First-principles data

## Mg-Ag-Al compound MgAg6Al (space group P4/mmm, #123)
PBEsol results
calculated band gap: 0.00 eV

## TiTa2Cr (space group P4/mmm)
MS0 results
formation energy: 0.06 eV/atom